We ran DFT-r2SCAN on Zn2InVO6 in C2/c and found that its ⟨q_Bader⟩(Zn) is 1.37 e, its ⟨q_Bader⟩(In) is 1.98 e, its ⟨q_Bader⟩(V) is 2.25 e and its ⟨q_Bader⟩(O) is -1.16 e.
When Au5Ca6Ge in Cmmm is calculated with DFT-r2SCAN, the ⟨q_Bader⟩(Ca) is 1.39 e, the ⟨q_Bader⟩(Au) is -1.35 e and the ⟨q_Bader⟩(Ge) is -1.60 e.